DFT results

Q: What does r²SCAN give for Pd2IrSc3 in No. 65?
A: The 450 nm reflectance is 28 %, the 550 nm reflectance is 45 %, the 633 nm reflectance is 53 % and the 650 nm reflectance is 55 %.

Q: What does r²SCAN give for Zr4AlC2Bi in No. 187?
A: The 450 nm reflectance is 39 %, the 550 nm reflectance is 51 %, the 633 nm reflectance is 52 % and the 650 nm reflectance is 53 %.